Computed values

## hydroxylated (101) surface of α-cristobalite SiO2, 4.9 OH nm⁻², all single silanols, reaction O-H* + SiH3(NiPr2) → O-SiH3* + HNiPr2 (first ligand exchange), surface supercell of 1.63 nm²
transition-state theory on r²SCAN+rVV10 results
remark: this method missed its lab check on barriers
base-10 logarithm of the rate constant (s⁻¹) at 100 °C, with the adsorbed state as the initial state: 6.7
base-10 logarithm of the rate constant (s⁻¹) at 200 °C, with the adsorbed state as the initial state: 7.8
base-10 logarithm of the rate constant (s⁻¹) at 300 °C, with the adsorbed state as the initial state: 8.6
base-10 logarithm of the rate constant (s⁻¹) at 400 °C, with the adsorbed state as the initial state: 9.1